Calculations on Sr<sub>3</sub>CoRh<sub>2</sub>Ir<sub>3</sub>Ge<sub>6</sub> (F222) with MS-PBEl yield a density of states within about 0.4 eV of the Fermi level of 0.316 states/eV per atom.